{"compound": "HfZrSn", "space_group": "P4/nmm", "method": "PET-MAD-S 1.6 (machine-learned potential)", "volume [Å³ per atom]": 22.8}
{"compound": "Cu3Al2InSe6", "space_group": "C2", "method": "rVV10", "density [g/cm³]": 5.083, "mean distance to the nearest neighbour [Å]": 2.504, "lattice constant a [Å]": 12.57, "lattice constant b [Å]": 5.680, "lattice constant c [Å]": 8.005, "β of the conventional cell [°]": 107.8}
{"compound": "Mg2AuGa2", "space_group": "C2/m", "method": "HSE06", "density of states within about 0.4 eV of the Fermi level [states/eV per atom]": 0.264}
{"compound": "NiRuScZn", "space_group": "F-43m, #216", "system": "(110) surface, 8.6 Å thick film", "method": "PBEsol", "work function [eV]": 4.00}